First-principles data

When the point defect Ir_As in As₂Se₃ (diarsenic triselenide) (space group C2/m, #12) (4i Wyckoff site, 6 Se neighbours, mean distance 2.68 Å) is calculated with HSE06 (remark: this charge state isn't settled), the nearest-neighbor Ir-Se distance (charge state +2) is 2.44 Å, the Ir displacement from the ideal lattice site, charge state +2 is 0.21 Å, the nearest-neighbor Ir-Se distance (charge state 0) is 2.46 Å, the Ir displacement from the ideal lattice site, charge state 0 is 0.19 Å, the nearest-neighbor Ir-Se distance (charge state -2) is 2.46 Å and the Ir displacement from the ideal lattice site, charge state -2 is 0.26 Å.